Crystal & Symmetry & Case & expt. & Functional & Remark & Result \\
\hline
Hf6SnO13 & P-1 & - & - & DFT-r2SCAN & - & shear modulus 75 GPa; Young's modulus 195 GPa \\
alpha-BaAl2Ge2 & - & - & - & DFT-r2SCAN & - & formation energy -0.49 eV per atom \\
Cu2SiSe3 & Cc & - & density 5.15 g/cm³ (β, monoclinic) & r²SCAN+rVV10 & - & density 5.32 g/cm³; energy above competing phases 17 meV/atom; cohesive energy 3.87 eV/atom \\
Mg3AsN & R-3c & Va_N & - & a hydrogen-like model (on r²SCAN's band mass) & a hydrogen-like estimate & defect's donor level, below the conduction-band bottom 0.01 eV \\
SrHf20Se12 & P2/m & - & - & DFT-r2SCAN & - & formation energy -1.02 eV per atom \\
RbFeSe2 & C2/c & (010) surface & - & r²SCAN+rVV10 & - & ionization energy 4.38 eV \\
L21 Fe2TaAl & - & - & - & DFT-r2SCAN & - & magnetic moment 0.00 μB per atom \\
Ti2TcAl & Pmma & - & - & DFT-PBEsol & - & formation energy -0.51 eV per atom \\
LiAlGeSiN4 & Pc & - & - & DFT-r2SCAN & - & formation energy -1.06 eV per atom \\
La16ThScZn18Si18 & P-6 & - & - & DFT-r2SCAN & the magnetic order is undecided & magnetic moment 0.05 μB per atom \\
Ce3N4 & I-43d & - & - & DFT-r2SCAN & - & formation energy -1.50 eV per atom \\
Ca2BeGeSiO7 & P21 & - & - & r²SCAN+rVV10 & - & shear modulus 61 GPa; Young's modulus 155 GPa \\
Cs2AuF & Pnma & - & - & DFT-HSE06 & - & calculated band gap 3.39 eV \\
ZrOsTe & F-43m & - & - & DFT-r2SCAN & - & density 10.73 g/cm³; energy above competing phases 196 meV/atom; cohesive energy 5.91 eV/atom \\
Tl2WO4 & P-1 & (2-10)-oriented surface & - & r²SCAN+rVV10 & - & surface energy 0.34 J/m² \\
Ti2W3N5 & C2/m & - & - & DFT-r2SCAN & - & calculated band gap 0.00 eV \\